- Pd2GeTe6 (P-3m1): DFT-r2SCAN magnetization M 0.0 μB/atom
- WOClF (Immm): r2SCAN+rVV10 spectral width of the transparent region above the lowest plasmon frequency 1.17 eV, width of the energy window where the principal components of Re ε differ in sign 2.63 eV, C* value in CIELAB colour space 21, L* colour parameter 76, a* 4, CIELAB b* 21